Calculated properties

Calculations on a defect pair of a silicon-on-aluminum substitution and a vacancy on the nitrogen sublattice (SiAl–VN) in AlN (charge +1, spin 1/2, about Cs symmetry, nucleus: Al with 3 N at 1.87 to 1.89 Å, 3.2 Å from the atom with the most spin) with r²SCAN on HSE06 geometries yield a ²⁷Al quadrupolar coupling constant of 13.5 MHz and a Voronoi spin population of the atom of 0.093 electrons.

With DD-PBE0 on HSE06 geometries, we obtain for a chromium-on-aluminum substitution (CrAl) in corundum (Al2O3) (charge +2, spin 1/2, about C1 symmetry, nucleus: Al with 6 O at 1.82 to 2.05 Å, 2.84 Å from the atom with the most spin) (remark: the sign means little, as η is near 1) a ²⁷Al quadrupolar coupling constant of 2.81 MHz.